DFT results

wurtzite GaN, Mg-for-Ga substitution adjacent to a N vacancy, overall spin moment 1 μB when the defect charge is +1, 0 μB when it is 0
functional: HSE06
remark: one charge is never the lowest (negative U); such energies were too low in their lab check
vertical photoluminescence energy for electron capture at charge +1: 1.46 eV
vertical excitation energy from the VBM to the defect level, initial charge state +1: 1.75 eV